Calculated properties

single tantalum adatom at a close-packed step of Pt(100)
functional: RPBE
remark: the adatom is metastable, as it's lower once it enters or rearranges the surface
ΔE(terrace → step foot): -0.432 eV

elementary step Al(CH₃)₂Cl* → Al(CH₃)₂* + Cl* on the Al/Cu-terminated θ-CuAl₂(101) surface
functional: harmonic transition-state theory on rev-vdW-DF2
remark: this method missed its lab check on barriers
log10 of the forward rate constant in s⁻¹ at 200 °C: 12.7
log10 of the forward rate constant in s⁻¹ at 300 °C: 12.8
log10 of the forward rate constant in s⁻¹ at 400 °C: 12.9
log₁₀(k_−1/s⁻¹), reverse step, per site with θ = 1 for each reacting adsorbate, T = 300 °C: 12.9
log10 of the reactive sticking probability at 300 °C: 0.0

Ga₂Te₃ (monolayer, structure type α-In₂Se₃), in a form with sixfold metals and the middle anion centred (AbCaB), on its own relaxed lattice
functional: DFT-PBEsol
remark: not checked against measurements; the gap closes away from the polar form, so it's sensitive to the k-mesh; the polar form is unstable
energy relative to the polar phase: 152.26 meV per 5-atom cell

non-crystalline In–Ga–Zn oxide with [In]:[Ga]:[Zn] = 2:3:1, Ga atom (bonded to 4 O at 1.84 to 1.87 Å), pristine, quenched model 3
functional: LAK on r2SCAN geometries
remark: such values missed their lab check; a learned potential made the glass
⁷¹Ga QCC (C_Q): -13.4 MHz

gaseous pyrrolidine, C atom (bonded to 2 H, N and C; one of 2 alike), one molecule in free space
functional: all-electron r2SCAN ΔSCF on r2SCAN+rVV10 geometries
C 1s CLS relative to C coordinated to 4 H in an isolated CH₄ molecule: 0.30 eV

rutile germanium dioxide, H interstitial defect neighboring substitutional Si on the Ge site, charge +1, Cs symmetry, local vibrational mode: the highest of 4, mainly a stretch of O-H
functional: DFT (r2SCAN)
fraction of the mode's kinetic energy localized on the defect's H atom: 0.94
fraction of the mode's kinetic energy on one O atom 0.99 Å from the defect H atom: 0.06
angle between the c axis and the displacement of the defect H atom: 90 degrees

sapphire (alumina), substitutional Na on the Al site, N↑ − N↓ equivalent to 1 μB at q = -1 and 0 μB at q = -2
functional: hybrid DFT (HSE06)
remark: such values missed their lab check
0 K emission peak width (FWHM) for capture of a CBM electron by the -1 charge state: 0.86 eV

amorphous In-Ga-O with In:Ga = 1:5, 60 Ga atoms, pristine, quenched model 4
functional: DFT (r2SCAN)
remark: not checked against measurements; a learned potential made the glass
site-to-site standard deviation of the initial-state gallium 1s core-level shift: 0.26 eV
most negative Ga 1s core-level binding-energy shift from the average (initial-state approximation): -0.51 eV
maximum initial-state Ga 1s binding-energy shift relative to the mean over these atoms: 0.56 eV

MoOI₄* dissociation to MoOI₃* and I* on Mo/Si-terminated t-MoSi₂(110)
functional: harmonic transition-state theory on r2SCAN+rVV10//rev-vdW-DF2
remark: the same calculation in rev-vdW-DF2 missed its lab check on barriers
log10 of the forward rate constant in s⁻¹ at 200 °C: 10.4
log10 of the forward rate constant in s⁻¹ at 300 °C: 10.8
log10 of the forward rate constant in s⁻¹ at 400 °C: 11.1
log₁₀(k_−1/s⁻¹), reverse step, per site with θ = 1 for each reacting adsorbate, T = 300 °C: 5.8
log10 of the reactive sticking probability at 300 °C: 0.0

reaction Ru(dmbd)(CO)2* → Ru(dmbd)(CO)* + CO* on Al/Ru-terminated RuAl(110), dmbd: 2,3-dimethylbutadiene
functional: r2SCAN+rVV10//rev-vdW-DF2
remark: this method puts whole depositions too far uphill; the slab's lower magnetic state isn't used
ΔrE for separately adsorbed species: -0.29 eV

GaAs (F-43m), ordered alloy with Sb on 1 of 8 As sites, neutral Ga8As7Sb cell of symmetry F-43m, in tension along [111], other stresses relaxed
functional: DFT-PBEsol
true axial stress σt under 15% tensile strain: 11.9 GPa
true axial stress σt under 17.5% tensile strain: 11.8 GPa
true axial stress σt under 20% tensile strain: 9.53 GPa

non-crystalline In–Ga–Zn oxide with [In]:[Ga]:[Zn] = 3:2:1, O atom (bonded to 3 In and 1 Ga at 2.11 to 2.22 Å), pristine, quenched model 3
functional: LAK on r2SCAN geometries
remark: such values missed their lab check; a learned potential made the glass
¹⁷O quadrupole coupling C_Q (eQV_zz/h): 2.01 MHz

orthorhombic IrSi (iridium monosilicide) (Pnma), vacancy-mediated Pd diffusion, at an Ir lattice site with a paired Ir vacancy, cell axes ordered b < a < c, rich limits bounded by the pure elements or by spontaneously forming vacancies, no competing compounds included
functional: RPBE on r2SCAN geometries
remark: the same calculation in r2SCAN missed its lab check; an upper bound; diffusion in real samples may be far faster
activation energy of diffusion with equilibrium vacancies, Ir-rich: 4.39 eV
activation energy of diffusion with equilibrium vacancies, Si-rich: 3.07 eV

Rh(MeCp)(chd) adsorbed on Rh(111) precovered with 5.7 NH per nm², 1.57 nm² cell, chd: 1,3-cyclohexadiene
functional: RPBE//rev-vdW-DF2
remark: the same calculation in rev-vdW-DF2 missed its lab check on clean surfaces
ΔE_ads (negative for stable adsorption): 0.28 eV

cubic BN (boron nitride) (F-43m), PKA on the B sublattice, 184-atom simulation box at 0 K, one trajectory at recoil energy 35.7 eV, 4 bonded N neighbours, knock-on direction tilted approx. 3° from [100] and 53° from the direction towards one of them, B atom 3.6 Å forward along the recoil axis and 0.2 Å off it
functional: r2SCAN molecular dynamics
PKA kinetic energy at t = 22.55 fs: 0.11 eV
PKA kinetic energy at t = 34.87 fs: 0.88 eV
PKA kinetic energy at t = 51.11 fs: 0.85 eV
PKA kinetic energy at t = 77.44 fs: 0.27 eV
PKA kinetic energy at t = 115.86 fs: 0.17 eV
PKA kinetic energy at t = 172.32 fs: 0.17 eV

reaction in which aqueous H₂O₂ oxidizes the silicon–silicon bond of the Si(SiH₃)(SnH₃)(OH)-SiH₃ cluster model for SiGeSn, stepwise oxidative pathway, 1 M etchant, 3 added explicit waters
functional: B3LYP-D4/C-PCM
remark: this method missed its lab check
Gibbs free energy increase at 25 °C between the two points that define the ωB97M-V barrier: 98.9 kJ/mol

hydrogen interstitial defect in amorphous In-Al-Zn oxide of metal composition In:Al:Zn = 3:1:2, mean across sites
functional: HSE06 (relaxed in HSE06) + transition-state theory with r2SCAN prefactors
remark: a learned potential made the glass; not checked against measurements; leaves out hops that are too fast for the theory, which lowers the mean
base-10 logarithm of the transition-state-theory rate (per second) of the lowest-barrier proton migration step to another O, q = +1, 100 °C: 4.4
base-10 logarithm of the transition-state-theory rate (per second) of the lowest-barrier proton migration step to another O, q = +1, 250 °C: 6.9
base-10 logarithm of the transition-state-theory rate (per second) of the lowest-barrier proton migration step to another O, q = +1, 400 °C: 8.3

bare AlN (10-10) substrate, surface N atom (bonded to 3 Al, and to Hf of the adsorbate; 0.2 Å above the adsorbate-free surface's top heavy atom) beside reacted Hf(NEtMe)4 (split into C9H24HfN3 (on Al and N) and C3H8N (on Al)), 0.59 nm⁻² coverage
functional: PBEsol ΔSCF on r2SCAN+rVV10 geometries
remark: its lab check passed, but had no case like this; other products may be lower
N 1s BE (vs. E_vac of the adsorbate-free surface, one-point calibration to experiment): 401.44 eV
nitrogen 1s core-electron binding energy shift (ΔCEBE) from the same level in the substrate: 0.08 eV

OH-terminated m-HfO₂(001) (7.6 bridging OH nm⁻²), surface O atom (bonded to 2 Hf, and to Hf of the adsorbate; level with the adsorbate-free surface's top heavy atom) beside reacted HfCp(NMe2)3 (turned into C11H24HfN3 (with H from the slab, on Hf and O)), 0.95 nm⁻² coverage
functional: PBEsol ΔSCF on r2SCAN+rVV10 geometries
remark: its lab check passed, but had no case like this; other products may be lower
O 1s BE (vs. E_vac of the adsorbate-free surface, one-point calibration to experiment): 535.31 eV
oxygen 1s core-electron binding energy shift (ΔCEBE) from the same level in the substrate: -0.09 eV

W(CO)₆ adsorption on Si(100)-2×1 with a single F on each atom of every dimer, undissociated, 0.85 molecules/nm²
functional: ωB97M-V//r2SCAN+rVV10
remark: not checked against measurements
binding energy to the surface (negative if bound): -0.71 eV

non-crystalline In–Ga–Zn oxide with [In]:[Ga]:[Zn] = 10:1:1, In atom (bonded to 6 O; 3.99 Å from the defect) at an O vacancy (charge +2; the missing O was bonded to 2 In and 1 Zn; nearest metals In at 2.4 Å, Zn at 2.5 Å, In at 2.6 Å, In at 3.3 Å and In at 3.6 Å)
functional: DFT (r2SCAN)
remark: such values missed their lab check, which had only other elements; a learned potential made the glass; the structure isn't a minimum in HSE06; includes a lasting rearrangement of the glass
¹¹⁵In quadrupolar coupling constant C_Q: 306 MHz
quadrupolar asymmetry parameter ηQ: 0.29

non-crystalline In–Ga–Zn oxide with [In]:[Ga]:[Zn] = 1:2:1, O atom (bonded to 2 Ga and 1 Zn; 3.50 Å from the defect) at an O vacancy holding one H (charge -1; as H on metal; the missing O was bonded to 1 In, 1 Ga and 1 Zn; nearest metals Zn at 1.7 Å, Ga at 1.9 Å, In at 2.6 Å, Ga at 3.0 Å and Ga at 3.4 Å)
functional: HSE06 on r2SCAN geometries
remark: such values missed their lab check; a learned potential made the glass; it may ionize in a larger cell; metals trap two of the electrons, and in HSE06 such forms are almost never as stable as charge +1
¹⁷O quadrupole coupling C_Q (eQV_zz/h): 5.26 MHz

bare tetragonal SrTiO3(001), TiO2-ended, etch step *OH + *OH → *O + H2O(g) (H2O forming from OH and a neighbouring OH; once the site has reacted with 2 HCl), 1.21 nm² cell
functional: HSE06-D3(BJ)//r2SCAN+rVV10
remark: not checked against measurements; a better way to the gas may need less
E_des of the gaseous product: 1.22 eV

α-quartz silica (P3₂21), substitutional Zr on the Si site neighboring substitutional N on the O site, in the q = +1 charge state
functional: DFT (r2SCAN)
O Bader charge (one atom, 3.3 Å from the defect center): -1.62 e
mean Bader charge on 2 O atoms at 3.4 Å from the defect centre: -1.61 e
O Bader charge (one atom, 3.5 Å from the defect center): -1.61 e
Si Bader charge (one atom, 3.6 Å from the defect center): 3.22 e
O Bader charge (one atom, 3.7 Å from the defect center): -1.61 e
O Bader charge (one atom, 3.8 Å from the defect center): -1.61 e

rocksalt MgO/ZnO (111) superlattice, cation planes per layer: 3/1, cell: stress-free, space group: R-3m, axes: pseudocubic a ≤ b ≤ c, T: 0 K, single domain, constant strain
functional: DFT (LDA)
remark: not checked against measurements; r2SCAN+rVV10 misses the rise in permittivity seen in real (Be,Mg)O films
avg. static dielectric constant κ: 12.1
static k value (out of plane): 11.2
static dielectric tensor component εaa: 12.1
static dielectric tensor component εbb: 12.1
c-axis static dielectric constant: 12.1

amorphous In-Zn oxide (In:Zn = 1:5), O atom (neighbours Zn at 1.97 Å (which has 4 O), Zn at 2.01 Å (4 O), Zn at 2.02 Å (3 O), Zn at 2.06 Å (5 O); 2.65 Å from the defect) at an O vacancy holding one H (charge -1; as H on metal; the missing O was bonded to 1 In and 3 Zn; nearest metals Zn at 1.8 Å, Zn at 2.0 Å, Zn at 2.2 Å, In at 2.7 Å and Zn at 3.0 Å)
functional: DFT (r2SCAN)
remark: such values missed their lab check; a learned potential made the glass; it may ionize in a larger cell; metals trap two of the electrons, and in HSE06 such forms are almost never as stable as charge +1; includes a lasting rearrangement of the glass
¹⁷O quadrupole coupling C_Q (eQV_zz/h): -2.11 MHz
quadrupolar asymmetry parameter ηQ: 0.84

amorphous form of Ga₂O₃, O atom (bonded to 3 Ga; 2.56 Å from the defect) at an O vacancy (charge 0; the missing O was bonded to 4 Ga; nearest metals Ga at 2.0 Å, Ga at 2.1 Å, Ga at 2.3 Å, Ga at 2.3 Å and Ga at 3.1 Å)
functional: DFT (r2SCAN)
remark: such values missed their lab check; a learned potential made the glass
¹⁷O quadrupole coupling C_Q (eQV_zz/h): 5.45 MHz
quadrupolar asymmetry parameter ηQ: 0.34

β-silicon nitride (P6₃/m), N vacancy neighboring substitutional C on the Si site, 3-coordinate N site, mean N–Si bond length 1.74 Å, spin-only moments 1 μB (charge -2) and 0 μB (charge -3), charge -3 in a higher-lying local minimum
functional: hybrid DFT (HSE06)
remark: the same atoms are lower as another defect; such values missed their lab check
spectral width of the emission at T = 0 K (h⁺ capture, initial q = -3): 0.59 eV

gas-phase dissociation LaEt2(NH2) → LaEt(NH2) + C2H5
functional: B2GP-PLYP-D3(BJ)//ωB97X-D3(BJ)
remark: not checked against measurements
BDE at 0 K: 2.56 eV

single tin adatom at a close-packed step of W(110)
functional: transition-state theory on RPBE with r2SCAN+rVV10's prefactor
remark: the same calculation in r2SCAN+rVV10 missed its lab check on barriers
Γ_edge per path for hops along the step foot at 25 °C: 3.9e+06 s⁻¹
Γ_edge per path for hops along the step foot at 100 °C: 5.5e+07 s⁻¹
Γ_edge per path for hops along the step foot at 250 °C: 1.1e+09 s⁻¹
Γ_edge per path for hops along the step foot at 400 °C: 5.8e+09 s⁻¹

cubic AlAs (aluminum arsenide) (F-43m), sulfur on the arsenic sublattice at the Al-core 90° Shockley partial dislocation, Burgers vector 1/6⟨112⟩, line along ⟨110⟩, glide plane (111), core structure: glide set, with the double-period reconstruction, one defect per 16.1 Å of line
functional: DFT (r2SCAN)
remark: this method missed its lab check in Si; includes the potential of a charged line, which depends on the cell
defect–dislocation interaction energy at defect charge q = +1, with attraction counted as positive: 0.68 eV

gaseous Re(N(CH3)2)Cl4
functional: PW6B95-D3(BJ)//ωB97X-D3(BJ)
remark: the singlet is spin-contaminated, so the true gap may be twice this; strong spin-orbit coupling is left out
ES − ET: 28.8 kJ/mol